DFT results

Crystal, Space group, Case, Method, "CTE anisotropy Δα (max − min over a, b and c) between 300 K and 1600 K, from MD using a universal MLIP [ppm/°C]"
InRuO4, "P2/c, #13", temperature: 1600, PET-OMat, 17.1
Ta3GaC, "Cmcm, #63", temperature: 1600, PET-MAD, 8.6
Sc6CN2, "C2/m, #12", temperature: 1600, PET-MAD, 5.7
Rh10GeAs4, R-3m, temperature: 1600, PET-MAD, 0.1
Ti5VC5, "C2/m, #12", temperature: 1600, PET-MAD, 0.5